DFT results

With LAK on r²SCAN geometries, we obtain for a Ga atom (neighbours O at 1.82, 1.86 and 1.86 Å; H at 1.68 Å; nearest metal Zn at 2.91 Å; 1.68 Å from the defect) at an O vacancy holding one H (charge -1; as H on metal; the missing O was bonded to 3 Ga; nearest metals Ga at 1.9 Å, Ga at 1.9 Å, Ga at 2.3 Å, Zn at 3.2 Å and Ga at 3.3 Å) in amorphous Ga-Zn oxide (Ga:Zn = 2:1) (remark: such values missed their lab check; a learned potential made the glass; metals trap two of the electrons, and in HSE06 such forms are almost never as stable as charge +1; the sign means little, as η is near 1) a quadrupole coupling C_Q of ⁷¹Ga of 17.0 MHz and a field-gradient asymmetry η of 1.